First-principles data

beta-gallium oxide, +2.4% biaxial strain parallel to (100)
functional: DFT-r2SCAN
distance from oxygen to the furthest atom in its first coordination sphere: 2.123 Å
lattice strain Δd/d_0 of the (100) planes: -2.834 %